DFT results

[PBEsol+D3(BJ)] AlGaO3 [R3c] (remark: doubtful: it includes the strain energy of another functional's geometry): formation energy referenced to the R-3c phases of Al2O3 and Ga2O3 = 4.000 meV atom⁻¹